formula  symmetry  theory  hole effective mass mh* harmonically averaged over directions [m_e]
La2OSe2  #72  DFT (r2SCAN)  0.521